Calculations on vanadium on the Si site in beta-trisilicon tetranitride (charge 0, spin 1/2, about Cs symmetry, nucleus: N with 2 Si at 1.71 to 1.72 Å and 1 V at 1.84 Å, 1.84 Å from the atom with the most spin, mean of 3 alike) with HSE yield an isotropic hyperfine parameter A_iso of ¹⁴N of -6.51 MHz, an axial part b of the ¹⁴N hyperfine interaction (A∥ = a_iso + 2b) of -1.33 MHz, a ¹⁴N NQCC of 0.85 MHz, a quadrupole asymmetry parameter of 0.83, an atomic spin population (Voronoi partitioning) of -0.013 electrons and an integrated s spin density inside the atomic PAW sphere of -0.003 electrons.

Calculations on a defect pair of Si on the B site and a B vacancy in cubic boron nitride (BN) (F4̄3m, No. 216) (charge +1, spin 3/2, about Cs symmetry, nucleus: N with 2 B at 1.52 Å and 1 Si at 1.65 Å, 2.6 Å from the atom with the most spin) with r2SCAN on HSE06 geometries (remark: in a test radical the isotropic part was over 25% off the all-electron value) yield an isotropic hyperfine parameter A_iso of ¹⁴N of 19.8 MHz and an axial part b of the ¹⁴N hyperfine interaction (A∥ = a_iso + 2b) of 5.30 MHz.